Computed values

According to GGA-PBEsol, Ag<sub>6</sub>CuPt<sub>7</sub> in Amm2 has a ΔE<sub>mix</sub> vs. I4/mmm Ag<sub>3</sub>Cu<sub>4</sub> and I4/mmm Ag<sub>3</sub>Pt<sub>4</sub> of -33.85 meV per atom.